When CdAl4Sb2As2Se (Pm) is calculated with hybrid DFT (HSE06) (remark: doubtful: it includes the strain energy of another functional's geometry), the energy of mixing ΔE_mix (reference states: CdAl4As4Se and CdAl4Sb4Se, both in space group R3m) is 23.65 meV per atom.